Computed values

crystal	system	theory	remark	result
chlorine interstitial in melt-quenched amorphous InGaZnO4 (3 K/ps)	averaged over sites	HSE06	a learned potential made the glass; not checked against measurements; a lower hop is often missed; one hop doesn't show how mobile it is	lowest E_m for one Cl hop, q = -1 1.15 eV
the reaction H2O* → OH* + H* on Ru(0001) precovered with 6.9 Cl per nm²	1.02 nm² cell	rev-vdW-DF2	this method missed its lab check on clean surfaces' barriers	intrinsic activation energy of the surface step, from the adsorbed reactant 1.31 eV; reverse reaction barrier with respect to separately adsorbed products 0.68 eV; E_TS relative to the gas-phase reactant 0.58 eV; difference in gas-referenced transition-state energy between the covered and clean surfaces (covered − clean) 0.38 eV